Simulation summary

Calculations on CaCu5-type GdFe5 with DFT (r2SCAN) yield a crystal density of 7.98 g/cm3, an energy relative to competing phases of 9 meV atom⁻¹, an atomization energy per atom of 4.55 eV atom⁻¹ and a DOS at the Fermi level of 0.72 per eV per atom.

Calculations on V6CoSi (Pm-3) (no spin) with DFT (r2SCAN) yield a theoretical bandgap of 0.00 eV.